Simulation summary

When nitrogen vacancy near the a-Al₂O₃/a-Si₃N₄ interface (layer: amorphous Si₃N₄, distance from interface 2: 3.1 Å, bonded atoms: 3 Si) is calculated with HSE06 (remark: one site in one model; the carrier is trapped on other atoms nearby; not converged with the cell's size; this method missed its lab check), the effective correlation energy U (charge +2) is -0.48 eV and the effective correlation energy U (charge +1) is 3.26 eV. We ran TASK on Ga vacancy point defect near the junction of GaN(0001) and Al₀.₂₅Ga₀.₇₅N lattice-coherent with it in the plane (Al₀.₂₅Ga₀.₇₅N side of interface 2, which is the N-polar (000-1) face of GaN, 1.0 Å in, 4 N nearest neighbours) (remark: one site in one model; the same calculation in HSE06 missed its lab check) and found that its effective correlation energy U (charge -1) is 0.38 eV and its effective correlation energy U (charge -2) is 0.41 eV. When a Si dangling bond (backed by three N) near the interface of Si3N4 on GaN(1-100) (5.0 Å into the amorphous Si3N4 from interface 2) is calculated with HSE06 (remark: one site in one model; this method missed its lab check), the effective correlation energy U (charge 0) is -0.18 eV. When Ga at the As site near the interface of pseudomorphic In₀.₅Ga₀.₅As on an InP(001) substrate (6.7 Å from interface 1 on the In₀.₅Ga₀.₅As side, at a site with 2 Ga and 2 In nearest neighbours) is calculated with HISS (remark: one site in one model; the same calculation in HSE06 missed its lab check), the effective correlation energy U (charge -1) is 0.37 eV. We ran TASK on a Si vacancy near the interface of SiO2 on 4H-SiC(1-100) (3.8 Å into the 4H-SiC from interface 2, at a site bonded to 4 C) (remark: one site in one model; the defect moves or rebonds away from this site; the same calculation in HSE06 missed its lab check) and found that its effective correlation energy U (charge +1) is 0.76 eV, its effective correlation energy U (charge 0) is -0.53 eV and its effective correlation energy U (charge -1) is 0.79 eV. When H interstitial in the interfacial region of Al₂O₃ on As-terminated (001) GaAs (interface 2: Al₂O₃/bottom GaAs(001) face, termination: As, depth into GaAs: 1.0 Å, bonded neighbors: 1 As (charge +1), 1 As (charge -1)) is calculated with HSE06 (remark: one site in one model; this method missed its lab check), the effective correlation energy U (charge 0) is -0.48 eV. When an interstitial C atom close to the interface between Al₂O₃ and 4H-SiC(0001) (4.4 Å deep in the 4H-SiC from interface 1, Si face (0001) in contact with Al₂O₃, bonds to 1 C + 2 Si in charge state +2, to 1 C + 3 Si in charge state -2) is calculated with HISS (remark: one site in one model; the same calculation in HSE06 missed its lab check), the effective correlation energy U (charge +1) is 0.72 eV, the effective correlation energy U (charge 0) is 0.90 eV and the effective correlation energy U (charge -1) is 0.52 eV. When interstitial H near the interface of amorphous SiO2 on monolayer MoS2 (7.7 Å into the amorphous SiO2 from interface 2, bonded to 1 O at charge +1, bonded to 1 Si at charge -1) is calculated with TASK (remark: one site in one model; the same calculation in HSE06 missed its lab check), the effective correlation energy U (charge 0) is -1.06 eV. We ran DD-PBE0 on a single N-for-O substitution in an amorphous oxide with cation composition In:Ga:Zn = 4:1:1 (O site, first coordination shell in the undefected structure: 3 In at 2.04, 2.09, 2.12 Å) (remark: a learned potential made the glass; not checked against measurements, and a related check on crystals missed; a single hole may be bound too weakly; one site in one model) and found that its effective correlation energy U is 0.18 eV. When In on As's site near the interface of HfO2 on In-terminated InAs(001) (8.2 Å into the InAs from interface 1, the upper cation-terminated (001) face of InAs against HfO2, at a site bonded to 4 In) is calculated with TASK (remark: one site in one model; the same calculation in HSE06 missed its lab check), the effective correlation energy U (charge 0) is 0.38 eV and the effective correlation energy U (charge -1) is 0.35 eV. When interstitial oxygen near the interface between amorphous Al₂O₃ and bixbyite In₂O₃(001) (7.5 Å into the bixbyite In2O3 from interface 1, bonded to 1 In + 2 O at charge +2, bonded to 4 In at charge -2) is calculated with TASK (remark: one site in one model; not converged with the cell's size; the same calculation in HSE06 missed its lab check), the effective correlation energy U (charge +1) is 0.53 eV. When interstitial Si near the interface of SiO2 on Si(001) (model 3) (4.2 Å into amorphous SiO₂ from interface 1, bonded to 4 O at charge +2 and to 3 O + 1 Si at charge 0) is calculated with r²SCAN (remark: one site in one model; the defect moves or rebonds away from this site; the same calculation in HSE06 missed its lab check), the effective correlation energy U (charge +1) is 1.02 eV. We ran HSE06 on substitutional N on the O site near the interface of Al₂O₃ on Al₀.₂₅Ga₀.₇₅N(0001) (2.9 Å into amorphous Al₂O₃ from interface 2 (N face, (000-1), of Al₀.₂₅Ga₀.₇₅N), site bonded to 3 Al) (remark: one site in one model; includes a wider rearrangement of the stack; not converged with the cell's size; its depth differs with its charge; this method missed its lab check) and found that its effective correlation energy U (charge +2) is 1.28 eV. When oxygen vacancy near the a-La₂O₃/a-HfO₂ interface (layer: amorphous La₂O₃, distance from interface 2: 5.8 Å, bonded atoms: 4 La) is calculated with HISS (remark: one site in one model; includes a wider rearrangement of the stack; not converged with the cell's size; a lower structure may be missing; the same calculation in HSE06 missed its lab check), the effective correlation energy U (charge +1) is 0.42 eV. When O_i defect in amorphous In-Ga oxide, cation ratio In:Ga = 3:1 (at a site where it rests at charge 0 as a peroxide ion, with O bonded to In at 2.18 Å, In at 2.20 Å, In at 2.37 Å, and O bonded to Ga at 2.14 Å, In at 2.19 Å) is calculated with HSE06 (relaxed in HSE06) (remark: a learned potential made the glass; not checked against measurements, and a related check on crystals missed; one site in one model), the effective correlation energy U is -1.57 eV. When (O₂)_i in a-InGaO (In:Ga = 1:5) (averaged over void-adjacent sites) is calculated with HSE06 (relaxed in HSE06) (remark: a learned potential made the glass; not checked against measurements, and a related check on crystals missed), the effective correlation energy U is 0.36 eV. When interstitial O near the interface of amorphous HfO2 on amorphous InGaZnO4 (4.5 Å into the amorphous InGaZnO4 from interface 2, bonded to 2 O at charge +2, bonded to 1 In + 2 Zn at charge -2) is calculated with HISS (remark: one site in one model; not converged with the cell's size; the same calculation in HSE06 missed its lab check), the effective correlation energy U (charge +1) is 0.89 eV. We ran r²SCAN on interstitial O near the interface of Al2O3 on cation-terminated In0.5Ga0.5As(001) (6.0 Å into the In0.5Ga0.5As from interface 2, the lower cation-terminated (001) face of In0.5Ga0.5As against Al2O3, bonded to 1 As + 1 Ga + 1 In at charge +2, bonded to 2 Ga + 2 In at charge -2) (remark: one site in one model; its depth differs with its charge; the same calculation in HSE06 missed its lab check) and found that its effective correlation energy U (charge +1) is -0.21 eV. We ran r²SCAN on interstitial H near the interface of amorphous La2O3 on amorphous SiO2 (5.3 Å into the amorphous La2O3 from interface 2, bonded to 1 O at charge +1, bonded to 3 La at charge -1) (remark: one site in one model; the H stays a proton, with its electrons on the stack's own atoms; not converged with the cell's size; the same calculation in HSE06 missed its lab check) and found that its effective correlation energy U (charge 0) is -1.91 eV. When interstitial H near the interface of orthorhombic HfO2(100) on amorphous SiO2 (3.5 Å into the orthorhombic HfO2 from interface 1, bonded to 1 O at charge +1, bonded to 3 Hf at charge -1) is calculated with TASK (remark: one site in one model; the H stays a proton, with its electrons on the stack's own atoms; the same calculation in HSE06 missed its lab check), the effective correlation energy U (charge 0) is -3.41 eV. When La substituting for Si near the interface between Si₄O₅N₂ and Si(001) (1.5 Å from interface 2 in a-Si₄O₅N₂, coordinated by 1 N and 3 O) is calculated with HSE06 (remark: one site in one model; this method missed its lab check), the effective correlation energy U (charge 0) is 0.76 eV. When interstitial O near the Al₂O₃/GaN(0001) interface (d = 3.8 Å into a-Al₂O₃ from interface 1 (GaN Ga face (0001) / Al₂O₃), 2×Al + 1×O in the 0 state, 3×Al in the -2 state) is calculated with TASK (remark: one site in one model; the same calculation in HSE06 missed its lab check), the effective correlation energy U (charge -1) is -0.29 eV. When O_i defect in amorphous In-Ga oxide, cation ratio In:Ga = 1:1 (at a site where it rests at charge 0 as a peroxide ion, with O bonded to Ga at 1.89 Å, In at 2.21 Å, and O bonded to In at 2.15 Å, Ga at 2.27 Å, In at 2.37 Å) is calculated with HSE06 (relaxed in HSE06) (remark: a learned potential made the glass; not checked against measurements, and a related check on crystals missed; one site in one model), the effective correlation energy U is -0.10 eV. When hydrogen interstitial near the interface between monoclinic ZrO₂(001) and amorphous SiO₂ (on the a-SiO₂ side, 0.1 Å from interface 1, bonds: 1 O at charge +1, 1 Si and 1 Zr at charge -1) is calculated with r²SCAN (remark: one site in one model; the H stays a proton, with its electrons on the stack's own atoms; a charge may be bound only by the small cell; the same calculation in HSE06 missed its lab check), the effective correlation energy U (charge 0) is -1.58 eV.